PET-OMat-S (machine-learned potential) run on Mo7Ir (I4/mmm) finished: frequency of the lowest Γ-point optical mode (negative values denote imaginary frequencies) = 56.83 cm⁻¹